Calculated properties

compound	case	theory	remark	result
(111) face of silicon with one hydrogen atom chemisorbed on every outermost atom	reaction Si-H* + SiCl4 → Si-SiCl3* + HCl (ligand exchange on a hydrogen-ended surface), lateral cell size 1.15 nm²	transition-state theory on HSE06-D3(BJ)//r2SCAN+rVV10 with a ωB97M-V cluster correction	not checked against measurements	log10 of the rate constant of crossing the barrier in s⁻¹ (from the adsorbed state, 300 °C) -12.4; log10 of the rate constant of crossing the barrier in s⁻¹ (from the adsorbed state, 400 °C) -8.7
SiO2(101) surface (α-cristobalite) bearing 4.9 OH/nm² as single silanols	reaction O-SiH2(NEt2)* → O-SiH2(NHEt)* + CH2=CH2 (alkene elimination; following O-H* + SiH2(NEt2)2 → O-SiH2(NEt2)* + HNEt2; the grafted Si is bonded to one O of the surface), lateral cell area of 1.63 nm²	transition-state theory on RPBE//r2SCAN+rVV10	not checked against measurements	log10 of the rate constant of crossing the barrier in s⁻¹ (100 °C) -12.9; log10 of the rate constant of crossing the barrier in s⁻¹ (200 °C) -7.4; log10 of the rate constant of crossing the barrier in s⁻¹ (300 °C) -3.9; log10 of the rate constant of crossing the barrier in s⁻¹ (400 °C) -1.3
H-terminated Si(110)	reaction H* + H* → H2(g) (recombinative desorption) at two bonded surface atoms (Si-H and Ge-H), lateral cell area of 1.25 nm²	transition-state theory on HSE06-D3(BJ)//r2SCAN+rVV10 with a ωB97M-V cluster correction	r2SCAN+rVV10 missed its lab check on barriers; a higher saddle may lie on the way; other bonds change too; the surface rearranged as it relaxed	log10 of the rate constant of crossing the barrier in s⁻¹ (400 °C) -5.6; log10 of the rate constant of crossing the barrier in s⁻¹ (600 °C) -1.1; log10 of the rate constant of crossing the barrier in s⁻¹ (800 °C) 1.7; log10 of the rate constant of crossing the barrier in s⁻¹ (1000 °C) 3.6